DFT results

1. InBF4 [P-43m, cubic]: r2SCAN+rVV10 magnetic moment 0.00 Bohr magnetons per atom
2. CaC6 [Cmcm, orthorhombic]: DFT (r2SCAN) magnetic moment 0.00 Bohr magnetons per atom